crystal; symmetry; system; functional; N(E) within ~0.2 eV of E_F [states/eV per atom]
trigonal BiSnCuAu; P3m1; (112̄0) surface plane, 6.5 Å thick film; r2SCAN meta-GGA; 0.500